With HSE06@PBE, we obtain for cubic SrF2 in Fm-3m (+2% biaxial strain in the (110) plane, other dimensions held) a calculated band gap of 8.87 eV.
Calculations on SrCaSnZrO$_{6}$ in F-43m, no. 216 with hybrid DFT (HSE06) yield a calculated band gap of 5.53 eV.